| Compound | System | Theory | Remark | Result |
|---|---|---|---|---|
| BPSG with an atomic ratio B:P:Si = 3:2:14 (modeled as Si28B6P4O75) | reaction B-O + CH3OH → B-OCH3 + H-O of one molecule with one B-O bond, mean value for 3 representative bonds | r2SCAN on r2SCAN+rVV10 geometries | barely checked against measurements; the glass is a bond-switching model; probably about 0.2 eV too low, to judge by coupled cluster on molecules; at some sites the attacked bond doesn't fully break; at some sites it includes the molecule's move from another atom, where it may react more easily | reaction barrier measured from the molecule's most stable state beside the bond 1.64 eV |
| hydroxylated m-HfO2(-111) slab carrying 2.3 terminal OH and 2.3 bridging OH groups per square nanometre | reaction O-H* + SiH(NMe2)3 → O-SiH(NMe2)2* + HNMe2 (first ligand exchange), slab area 1.31 nm² per cell | rev-vdW-DF2//r2SCAN+rVV10 | r2SCAN+rVV10 missed its lab check on barriers; a higher saddle may lie on the way | ΔE‡ relative to the adsorbed reactants 0.48 eV; energy of the transition state with respect to the infinitely separated reactants -0.62 eV |
| β-ZrF4(100) with one added ZrF4 unit | ligand transfer F* + SOCl2 → Cl* + SOFCl, which hands Cl to the added Zr atom (originally bonded to 6 F), 1.54 nm² cell | r2SCAN+rVV10 | this method missed its lab check on barriers; a higher saddle may lie on the way; the barrier may be largely the molecule's release from another site | reaction barrier with respect to the adsorbed reactant 1.27 eV; ETS relative to the separated reactants 0.27 eV; reverse reaction barrier with the products still adsorbed 0.45 eV; overall barrier height with desorption, max(Ej − Ei) for state j after state i 1.27 eV |
| LaF3(0001) slab | ligand transfer F* + HI → I* + HF, which hands I to a top La atom (originally bonded to 9 F), 1.33 nm^2 surface supercell | r2SCAN+rVV10 | this method missed its lab check on barriers; a higher saddle may lie on the way; a lower path may exist; other bonds change too; the saddle may be that of another motion | reaction barrier with respect to the adsorbed reactant 0.02 eV; ETS relative to the separated reactants -0.36 eV; reverse reaction barrier with the products still adsorbed 0.35 eV |
| α-quartz SiO2(10-10) (7.6 vicinal silanols nm⁻²) | reaction O-H* + AlMe3 → O-AlMe2* + CH4 (first ligand exchange), periodic surface cell, 1.31 nm² | ωB97M-V//r2SCAN+rVV10 | r2SCAN+rVV10 missed its lab check on barriers | activation energy with respect to the adsorbed reactant 0.61 eV; TS energy vs. separated reactants -0.51 eV; reverse activation barrier measured from the adsorbed final state 2.43 eV |
| (0001)-oriented beta-Si3N4 with surface concentrations of 6.0 NH2/nm2 and 6.0 NH/nm2 | reaction N-SiH2(NHtBu)* + NH2 → N-SiH(NHtBu)* + NH3 (hydrogen abstraction by a radical; following N-H* + SiH2(NHtBu)2 → N-SiH2(NHtBu)* + tBuNH2; the grafted Si is bonded to one NH of the surface), slab area 1.50 nm² per cell | HSE06-D3(BJ)//r2SCAN+rVV10 with a ωB97M-V cluster correction | not checked against measurements | ΔE‡ relative to the adsorbed reactants 0.23 eV; energy of the transition state with respect to the infinitely separated reactants -0.02 eV; E(TS) − E(adsorbed products) 0.97 eV; overall kinetic barrier (largest E_later − E_earlier over all pairs of states, counting desorption) 0.26 eV |
| La2Si2O7 in the amorphous state | reaction Si-O + CH3OH → Si-OCH3 + H-O of one molecule with one Si-O bond, a single typical 1.66 Å bond between the attacked Si (bound to 4 O) and the leaving O (bound to 2 Si, bond angle 118°) | r2SCAN on r2SCAN+rVV10 geometries | barely checked against measurements; a learned potential made the glass; other bonds change too; probably about 0.2 eV too low, to judge by coupled cluster on molecules; the search is unsure in glasses with a metal; includes the molecule's move from another atom, where it may react more easily | reaction barrier measured from the molecule's most stable state beside the bond 1.24 eV |
| InF3(01-12) slab | ligand transfer F* + AlH(CH3)2 → H* + AlF(CH3)2, which hands H to a top In atom (originally bonded to 6 F), 1.17 nm^2 surface supercell | r2SCAN+rVV10 | this method missed its lab check on barriers; no saddle was found; the barrier from the intact adsorbed state is unknown | activation barrier relative to the initial state 0.00 eV; overall barrier height with desorption, max(Ej − Ei) for state j after state i 1.93 eV |
| (11-20) surface of 4H-SiC with H adsorbed on the remaining sites | reaction F* + H* → HF(g) (recombinative desorption) at two bonded surface atoms (Si-F and C-H), slab area 1.07 nm² per cell | HSE06-D3(BJ)//r2SCAN+rVV10 | r2SCAN+rVV10 missed its lab check on barriers | Ea 3.89 eV; E(TS) − E(adsorbed products) 0.06 eV; overall kinetic barrier (largest E_later − E_earlier over all pairs of states, counting desorption) 4.45 eV |
| bare Ag(111) | reaction MoCl5 → MoCl4* + Cl* (dissociative adsorption), 1.15 nm² cell | r2SCAN+rVV10 | this method missed its lab check on barriers | activation energy with respect to the adsorbed reactant 0.41 eV; TS energy vs. separated reactants -2.72 eV; activation energy of the reverse reaction 0.55 eV |
| Ta(110) clean surface | reaction AlMe2* → AlMe* + Me* (further dissociation; following AlMe3 → AlMe2* + Me*; the grafted Al is bonded to four Ta of the surface), periodic surface cell, 1.23 nm² | RPBE//r2SCAN+rVV10 | not checked against measurements | forward activation energy, maximum minimum-to-transition-state rise 0.22 eV; activation energy of the reverse reaction 0.34 eV |
| adsorbate-free Ge(100) reconstructed p(2×2) with buckled dimers | reaction SiH3(NiPr2) → SiH3* + NiPr2* (dissociative adsorption), periodic surface cell, 1.28 nm² | rev-vdW-DF2//r2SCAN+rVV10 | r2SCAN+rVV10 missed its lab check on barriers | activation energy with respect to the adsorbed reactant 0.79 eV; TS energy vs. separated reactants 0.01 eV; activation energy of the reverse reaction 0.76 eV; overall kinetic barrier (largest cumulative energy climb between any state and a later one) 0.79 eV |